Simulation summary

r²SCAN+U run on orthorhombic MnFe6In3GaTiO18 (Pnn2) finished: gain of a non-collinear order over the lowest collinear one = 10.7 meV per magnetic atom, gain of a non-collinear order with the crystal held = 9.1 meV per magnetic atom, gain of the lowest order found, collinear or not, over the try's own = 10.7 meV per magnetic atom, angle between the nearest spins that lie on no one line = 127 °, net moment per magnetic atom with spins free to turn = 0.47 μB, magnetisation with spins free to turn = 0.11 T
LDA run on hexagonal Mn3Ge (P63/mmc) finished: gain of a non-collinear order over the lowest collinear one = 18.8 meV per magnetic atom, gain of a non-collinear order with the crystal held = 21.9 meV per magnetic atom, gain of a non-coplanar order over the lowest flat or collinear one = 0.0 meV per magnetic atom, gain of the lowest order found, collinear or not, over the try's own = 33.8 meV per magnetic atom, angle between the nearest spins that lie on no one line = 120 °, net moment per magnetic atom with spins free to turn = 0.00 μB
r²SCAN+U run on monoclinic CaMn2Fe14O24 (C2/m) finished: gain of a non-collinear order over the lowest collinear one = 0.0 meV per magnetic atom, gain of a non-collinear order with the crystal held = 0.0 meV per magnetic atom, gain of a non-coplanar order over the lowest flat or collinear one = 0.0 meV per magnetic atom, gain of the lowest order found, collinear or not, over the try's own = 0.0 meV per magnetic atom, net moment per magnetic atom with spins free to turn = 2.50 μB, magnetisation with spins free to turn = 1.00 T
LDA run on cubic Mn3Ga (Pm-3m) finished: gain of a non-collinear order over the lowest collinear one = 21.9 meV per magnetic atom, gain of a non-collinear order with the crystal held = 21.9 meV per magnetic atom, gain of a non-coplanar order over the lowest flat or collinear one = 0.0 meV per magnetic atom, gain of the lowest order found, collinear or not, over the try's own = 46.4 meV per magnetic atom, angle between the nearest spins that lie on no one line = 120 °, net moment per magnetic atom with spins free to turn = 0.00 μB
r²SCAN+U run on tetragonal CsFeO2 (P42/mnm) finished: gain of a non-collinear order over the lowest collinear one = 21.1 meV per magnetic atom, gain of a non-collinear order with the crystal held = 22.9 meV per magnetic atom, gain of a non-coplanar order over the lowest flat or collinear one = 0.0 meV per magnetic atom, gain of the lowest order found, collinear or not, over the try's own = 22.4 meV per magnetic atom, angle between the nearest spins that lie on no one line = 135 °, net moment per magnetic atom with spins free to turn = 0.00 μB
r²SCAN+U run on Li8Mn3Si4O15 (Cm) finished: gain of a non-collinear order over the lowest collinear one = 20.8 meV per magnetic atom, gain of a non-collinear order with the crystal held = 20.4 meV per magnetic atom, gain of a non-coplanar order over the lowest flat or collinear one = 0.0 meV per magnetic atom, gain of the lowest order found, collinear or not, over the try's own = 20.8 meV per magnetic atom, angle between the nearest spins that lie on no one line = 122 °, net moment per magnetic atom with spins free to turn = 0.00 μB